Calculated properties

trigonal FeMo2 in P-3m1, trigonal, P-3m1 order with 42% unlike pairs
functional: PBE
remark: doubtful: it includes the strain energy of another functional's geometry
energy relative to the P-3m1 ordering with 67% unlike pairs: -30.03 meV per atom